[r2SCAN meta-GGA] La2Pt4GaP3 [P-4m2]: Ga quadrupolar coupling constant CQ (absolute value) = 28.6 MHz, highest Ga NQR frequency = 14.3 MHz
[r2SCAN meta-GGA] Ba2Pd6SiSb [R-3m]: Sb quadrupolar coupling constant CQ (absolute value) = 58.7 MHz, highest Sb NQR frequency = 17.6 MHz
[r²SCAN+U] tetragonal KCuCl2F [I4/mcm, no. 140]: Cu quadrupolar coupling constant CQ (absolute value) = 82.6 MHz, highest Cu NQR frequency = 43.0 MHz, chlorine electric field gradient (Vzz) = 13.2 ×10²¹ V/m², quadrupole asymmetry parameter for chlorine = 0.32, Cl quadrupolar coupling constant CQ (absolute value) = 26.2 MHz, highest Cl NQR frequency = 13.3 MHz
[r2SCAN meta-GGA] HfPd7Ga2 [I4/mmm]: Ga quadrupolar coupling constant CQ (absolute value) = 4.02 MHz, highest Ga NQR frequency = 2.01 MHz
[r²SCAN+U] Sr2MnO4 [I4/mmm]: Mn quadrupolar coupling constant CQ (absolute value) = 29.3 MHz, highest Mn NQR frequency = 8.78 MHz
[r2SCAN meta-GGA] tetragonal Gd2Cu2Cd [P4/mbm, no. 127]: Cu quadrupolar coupling constant CQ (absolute value) = 22.3 MHz, highest Cu NQR frequency = 11.4 MHz, cadmium electric field gradient (Vzz) = 9.25 ×10²¹ V/m², quadrupole asymmetry parameter for cadmium = 0.00
[r2SCAN meta-GGA] trigonal SrMgCu2Zn2 [P-3m1, no. 164]: Mg quadrupolar coupling constant CQ (absolute value) = 5.14 MHz, highest Mg NQR frequency = 1.54 MHz, copper electric field gradient (Vzz) = 2.22 ×10²¹ V/m², quadrupole asymmetry parameter for copper = 0.00, Cu quadrupolar coupling constant CQ (absolute value) = 11.8 MHz, highest Cu NQR frequency = 5.91 MHz
[r2SCAN meta-GGA] trigonal Ti2NH [P3m1, no. 156]: H quadrupolar coupling constant CQ (absolute value) = 0.023 MHz, highest H NQR frequency = 0.018 MHz